Calculated properties

Calculations on the barium copper silicide BaCuSi$_{2}$ [R-3m] with M06-SX (remark: doubtful) yield a mean Fermi velocity of 7.824 10⁵ m/s.
With r²SCAN+rVV10+SOC, we obtain for VMoS$_{2}$Se$_{2}$ [P-6m2] a theoretical band gap of 0.00 eV.
Calculations on K$_{2}$CN$_{2}$ [C2/m] with SCAN+rVV10 yield a theoretical band gap of 3.89 eV.
Calculations on intermetallic TiTa$_{2}$Ru$_{5}$Al$_{2}$ [P4/mmm] with PBEsol yield a lowest optical phonon at the zone centre (negative if imaginary) of 57.50 cm⁻¹, a resistivity from phonons at 300 K (in the basal plane) of 9.753 μΩ cm, an electron-phonon coupling constant λ of 0.214 and an electrons' mean free path at 300 K of 20.92 nm.
Calculations on NaLaIn2I6 [R3] with PBEsol yield an elastic constant C13 of 11.02 GPa, an elastic constant C33 of 13.67 GPa, an elastic constant C44 of 4.48 GPa, a Poisson's ratio (Hill average) of 0.394, a longitudinal speed of sound in a polycrystal of 1.993 km/s and a transverse speed of sound in a polycrystal of 0.834 km/s.
With rVV10, we obtain for ordered In$_{1.5}$Al$_{0.5}$S$_{3}$ [Cm] an energy of formation of -0.78 eV/atom.
With PBEsol, we obtain for intermetallic Y$_{3}$PtNi$_{2}$ [P4/mmm] a volume of 19.3 Å³/atom.
Calculations on Na3Ir3Se5S [Cm] with PBEsol (remark: doubtful) yield a mean electronic relative permittivity of 12.11 and a long-wavelength refractive index (mean over directions) of 3.480.
Calculations on P2O2S [P-3m1] with PBEsol yield a lowest optical phonon at the zone centre (negative if imaginary) of 96.98 cm⁻¹.
Calculations on intermetallic PtCu$_{2}$Al [F-43m] with WC yield a theoretical band gap of 0.00 eV.
Calculations on TaReS$_{3}$Se [P3m1] with HSE06+D3(BJ) yield a theoretical band gap of 0.00 eV.
With r2SCAN, we obtain for Y$_{4}$Cu$_{4}$O$_{4}$SSe$_{3}$ [P4mm] a hole mass (harmonic mean over directions) of 0.716 m_e.
With r²SCAN+SOC, we obtain for KAlSeTe [I2$_{1}$2$_{1}$2$_{1}$] (uniaxial [010] strain of +2.4%) a theoretical band gap of 2.86 eV.
Calculations on the lithium sodium indium chloride Li$_{2}$NaInCl$_{6}$ [R3] with PET-OMat-S (machine-learned potential) (remark: without LO-TO splitting) yield a top optical phonon of 267 cm-1.
Calculations on Zn$_{2}$Cd$_{3}$S$_{3}$Se$_{2}$ [R3m] with OFR2 (remark: doubtful: it includes the strain energy of another functional's geometry) yield an energy of formation of -0.71 eV/atom.
With PBEsol, we obtain for the cadmium indium oxide CdIn$_{2}$O$_{4}$ [P-42m] a lowest optical phonon at the zone centre (negative if imaginary) of 72.39 cm⁻¹.